compound; space group; case; observed; theory; result
ordered ZnSn0.5Si0.5As2 (110); I-4; -; -; DFT-r2SCAN; surface energy σ 0.71 J/m^2
LaPd2Hg3; P6/mmm; (11-20) surface; -; DFT-r2SCAN; surface energy σ 0.60 J/m^2
Ni2Lu2O7; Fd-3m; temperature: 300, grain: 50; -; r²SCAN+U; "r2SCAN+U Boltzmann-transport lattice thermal conductivity κl along the highest-κ direction at 300 K 8.64 W/mK; directionally averaged isotopically pure lattice thermal conductivity κ_lat at 300 K from the Boltzmann transport equation with r²SCAN+U 8.71 W/mK; four-phonon contribution to the total scattering rate of heat-carrying phonons at 300 K (BTE, r2SCAN+U) 12.6 %; mean free path at which the normalized cumulative κph reaches 0.5 at 300 K in r²SCAN+U BTE calculations 90.3 nm; r2SCAN+U phonon thermal conductivity in the a direction at 300 K from Boltzmann transport theory 8.64 W/mK; κ_lat,b (300 K, BTE, r²SCAN+U) 8.64 W/mK"
Mo5Ta6Hf; P4/mmm; -; -; DFT-r2SCAN; "phonon-limited resistivity at 300 K along the most conductive direction (r2SCAN) 15.05 μΩ·cm; resistivity anisotropy ρ_max/ρ_min (r2SCAN) 3.07; ρph(77 K) from Ziman's formula with r2SCAN 3.31 μΩ·cm; phonon-limited (1/ρ)(dρ/dT) at T = 300 K from r2SCAN 0.356 % per K; r2SCAN Drude scattering time τ at 300 K 7.9 fs; plasma energy ħω_p (r2SCAN) 5.65 eV"
LiBSe2; P-4m2; temperature: 300, grain: 20; -; Boltzmann equation in r²SCAN+rVV10; "mean κ_lat at T = 300 K obtained by solving the phonon Boltzmann equation with r2SCAN force constants 31.78 W/mK; lowest principal lattice thermal conductivity at 300 K from the phonon Boltzmann equation with r2SCAN force constants 15.35 W/mK; κph anisotropy ratio (max/min, 300 K, r2SCAN-BTE) 2.61; average phonon linewidth-to-frequency ratio at 300 K from the Boltzmann transport equation with r2SCAN 0.80 %; relative coherence contribution to the lattice thermal conductivity at 300 K (BTE, r2SCAN) 0.00 %; average lattice thermal conductivity at 300 K for a grain size of 20 nm (r2SCAN+rVV10) 8.2 W/mK"
BN; Amm2; -; BN (hexagonal, P63/mmc): linear thermal expansion coefficient 7.5 10⁻⁶/K (ceramic, 300 to 1275 K, hot-pressed); r²SCAN, quasi-harmonic to first order; "αV/3 at 300 K (r2SCAN) 0.6 ppm/°C; mean linear CTE (300–1000 K, r2SCAN) 2.5 ppm/°C; r2SCAN Grüneisen parameter γ at 300 K 0.23; r2SCAN thermal pressure coefficient at 300 K 0.44 MPa/K"
In4CdP4Se; R3m; temperature: 300; -; r²SCAN+rVV10; "r2SCAN-BTE phonon thermal conductivity at 300 K, maximised over all directions 14.59 W/mK; isotropic average of the lattice thermal conductivity tensor at 300 K without isotopic disorder (phonon Boltzmann equation, r2SCAN meta-GGA) 12.65 W/mK; Γ_4ph/Γ_total of heat-carrying phonons at 300 K (r2SCAN, BTE) 23.7 %; phonon MFP at 50% of cumulative κL at 300 K from the Boltzmann transport equation with r2SCAN 103.3 nm; κph,a (300 K, r2SCAN BTE) 14.59 W/mK; lattice thermal cond. κ_latt ∥ b (T = 300 K, r2SCAN, Boltzmann eq.) 14.59 W/mK"
ordered GaSb0.75As0.25; P-43m; -; GaSb0.75As0.25 (alloy, F-43m): band gap 0.68 eV (polycrystal, 300 K, optical); DFT-HSE06; computed direct gap Eg^dir 0.71 eV